Mn in Fm-3m by r2SCAN => density of states within about 0.4 eV of the Fermi level 1.322 states/eV per atom
Nb3Te4 in P63/m, neutral Te vacancy (6-fold site), 28-atom cell by PW91 => density of states within about 0.4 eV of the Fermi level 0.454 states/eV per atom